DFT results

According to rev-vdW-DF2, solid Fe(C7H7O2)2 (C7H7O2 has SMILES COC([O-])=C1C=CC=C1) (molecular crystal, space group C2/c, 4 formula units per primitive cell) has a d_avg(Fe–C) of 2.037 angstrom, a closest intermolecular O···H contact of 2.29 angstrom, a closest approach of carbon atoms in different molecules of 3.34 angstrom, a closest intermolecular C···H contact of 2.77 angstrom and a closest intermolecular Fe···O contact of 4.37 angstrom.